First-principles data

compound  space group  functional  remark  result
BaSr<sub>2</sub>SiO<sub>5</sub>  Fmmm, #69  SevenNet-0+D3(BJ) (machine-learned potential)  -  highest Gamma-point phonon wavenumber of the calculated cell 904.1 cm⁻¹
NaScO<sub>2</sub>  P6<sub>3</sub>/mmc, #194  PBEsol  without LO-TO splitting  top zone-centre optical mode 614 cm⁻¹